Computed values

r2SCAN+rVV10 gives trigonal AlBeAsTe in P3m1, no. 156 a bulk elastic modulus of 68 GPa.

r2SCAN+rVV10 predicts that triclinic NbCrYO7 in P-1, no. 2 has a calculated E_gap of 2.76 eV.